First-principles data

hexagonal Sb2Te, +4.5% shear strain between [11-20] and [1-100] by vdW-DF-cx -> N(E) within ~0.2 eV of E_F 0.088 states/eV per atom